Calculated properties

NbNiPt [C2/c] (+1.5% biaxial strain in the (001) plane) was studied in AM05, where its density of states within about 0.2 eV of the Fermi level equals 0.719 states/eV per atom.
Within LDA+SOC, cubic V3Hg [Pm-3n] is found to have a density of states within about 0.2 eV of the Fermi level of 1.762 states/eV per atom, a largest spin moment on one atom of 0.264 μB and a largest orbital moment on one atom, in size of 0.005 μB.
Within HSE06, tetragonal BaFeRhP2 [I-4m2] is found to have a density of states within about 0.2 eV of the Fermi level of 0.253 states/eV per atom, a shear modulus (Hill average) of 62.50 GPa, a Young's modulus (Hill average) of 154.9 GPa, an elastic constant C11 of 224.9 GPa, an elastic constant C12 of 62.24 GPa and an elastic constant C13 of 54.18 GPa.
Within HSE06, tetragonal Mg4TiAg [P4/mmm] (with the lattice vectors of Mg4ScAg) is found to have a density of states within about 0.2 eV of the Fermi level of 0.484 states/eV per atom.
Within HSE06, tetragonal Zr4Cd [I4/mmm] is found to have a density of states within about 0.2 eV of the Fermi level of 0.827 states/eV per atom.
cubic Co3Al [Fm-3m] was studied in rev-vdW-DF2, where its density of states within about 0.2 eV of the Fermi level equals 1.229 states/eV per atom, its mean Fermi velocity equals 2.068 10⁵ m/s, its spin polarisation near the Fermi level equals -63.88 % and its largest spin moment on one atom equals 1.609 μB.
Within r²SCAN, orthorhombic VBiTe [Pmn2_1] (remark: not the ground state) is found to have a density of states within about 0.2 eV of the Fermi level of 0.658 states/eV per atom, a spin polarisation near the Fermi level of 70.07 % and a largest spin moment on one atom of 2.381 μB.
Within PBEsol, Ti2HfCN2 [I4/mmm] is found to have a density of states within about 0.2 eV of the Fermi level of 0.368 states/eV per atom, a shear modulus (Hill average) of 196.4 GPa, a Young's modulus (Hill average) of 476.4 GPa, an elastic constant C11 of 503.2 GPa, an elastic constant C12 of 178.5 GPa and an elastic constant C13 of 120.6 GPa.
Within SCAN+rVV10, cubic HfFe4Au [F-43m] is found to have a density of states within about 0.2 eV of the Fermi level of 0.449 states/eV per atom, a spin polarisation near the Fermi level of -16.80 % and a largest spin moment on one atom of 2.507 μB.
Within r2SCAN+D3(BJ)-ATM, orthorhombic V2Al [Cmcm] (ε_biax = +3% in the (010) plane) is found to have a density of states within about 0.2 eV of the Fermi level of 0.954 states/eV per atom, an energy relative to the unstrained cell of 14.14 meV/atom and a mean in-plane stress, positive in tension of 5.352 GPa.
MgTi2B6 [P6/mmm] (on the lattice of MgSc2B6) was studied in LDA, where its density of states within about 0.2 eV of the Fermi level equals 0.247 states/eV per atom.
Within PBEsol, purple plague (AuAl2) (-1.5% (111) biaxial strain, out-of-plane dimension fixed) is found to have a density of states within about 0.2 eV of the Fermi level of 0.298 states/eV per atom, a mean Fermi velocity of 10.90 10⁵ m/s, an energy relative to the unstrained cell of 6.917 meV/atom and a mean in-plane stress, positive in tension of -4.175 GPa.